First-principles data

r2SCAN+U shifted to the HSE06 gap gives CdV<sub>2</sub>O<sub>4</sub> in I4<sub>1</sub>/a an onset of direct absorption at 1 per μm of 2.98 eV, a calculated onset above band gap of 0.20 eV, an onset of direct absorption at 10 per μm of 3.15 eV, a direct absorption at 589 nm of 0.00 per μm and an efficiency of an ideal solar cell 0.5 μm thick by direct absorption of 4.5 %.
r2SCAN shifted to the HSE06 gap gives NaSrLaH6 in P3 an onset of direct absorption at 1 per μm of 4.56 eV, a calculated onset above band gap of 0.52 eV, an onset of direct absorption at 10 per μm of 4.68 eV, a direct absorption at 589 nm of 0.00 per μm and an efficiency of an ideal solar cell 0.5 μm thick by direct absorption of 0.0 %.
r2SCAN shifted to the HSE06 gap gives K3TbSi3O8(OH)2 in Pnma (remark: 4f levels left out) an onset of direct absorption at 1 per μm of 7.09 eV, a calculated onset above band gap of 0.59 eV, an onset of direct absorption at 10 per μm of 8.20 eV, a direct absorption at 589 nm of 0.00 per μm and an efficiency of an ideal solar cell 0.5 μm thick by direct absorption of 0.0 %.
r2SCAN shifted to the HSE06 gap predicts that YAs<sub>2</sub>O<sub>4</sub>Cl in P42<sub>1</sub>2 has an onset of direct absorption at 1 per μm of 4.37 eV, a calculated onset above band gap of 0.07 eV, an onset of direct absorption at 10 per μm of 4.63 eV, a direct absorption at 589 nm of 0.00 per μm and an efficiency of an ideal solar cell 0.5 μm thick by direct absorption of 0.0 %.
r2SCAN+rVV10 shifted to the HSE06 gap predicts that C16H16BrF3O2 in P21 has an onset of direct absorption at 1 per μm of 4.14 eV, a calculated onset above band gap of 0.05 eV, an onset of direct absorption at 10 per μm of 4.17 eV, a direct absorption at 589 nm of 0.00 per μm and an efficiency of an ideal solar cell 0.5 μm thick by direct absorption of 0.0 %.
r2SCAN shifted to the HSE06 gap predicts that LiZnAsS<sub>4</sub> in I-4 has an onset of direct absorption at 1 per μm of 3.50 eV, a calculated onset above band gap of 0.38 eV, an onset of direct absorption at 10 per μm of 3.68 eV, a direct absorption at 589 nm of 0.00 per μm and an efficiency of an ideal solar cell 0.5 μm thick by direct absorption of 1.2 %.
r2SCAN+rVV10 shifted to the HSE06 gap gives Li2ZnAt4 in I-42m an onset of direct absorption at 1 per μm of 3.32 eV, a calculated onset above band gap of 0.04 eV, an onset of direct absorption at 10 per μm of 3.97 eV, a direct absorption at 589 nm of 0.00 per μm and an efficiency of an ideal solar cell 0.5 μm thick by direct absorption of 2.1 %.
r2SCAN+rVV10 shifted to the HSE06 gap gives Co(NH<sub>3</sub>)<sub>3</sub>(CN)<sub>3</sub> in R-3 an onset of direct absorption at 1 per μm of 6.46 eV, a calculated onset above band gap of 0.50 eV, an onset of direct absorption at 10 per μm of 6.75 eV, a direct absorption at 589 nm of 0.00 per μm and an efficiency of an ideal solar cell 0.5 μm thick by direct absorption of 0.0 %.